Simulation summary

GFN1-xTB (tight binding) predicts that WNbS₄ (No. 10) has a density of states within about 0.2 eV of the Fermi level of 0.636 states/eV per atom.
r2SCAN+D3(BJ) gives PdSnTe4 (C2/m) a mean distance from the Te site to its 3 nearest neighbours of 2.826 Å.